{"formula": "amorphous InGaZnO4 of low density (5.24 g/cm³)", "case": "O atom (bonded to 1 Ga and 2 Zn; 3.54 Å from the defect) at interstitial H (charge +1; as a hydroxyl; nearest metals Ga at 2.4 Å, Ga at 2.5 Å, Zn at 2.9 Å, Zn at 3.1 Å and Ga at 3.2 Å)", "xc": "LAK on r2SCAN geometries", "remark": "such values missed their lab check; a learned potential made the glass", "¹⁷O quadrupolar coupling constant C_Q [MHz]": -4.57}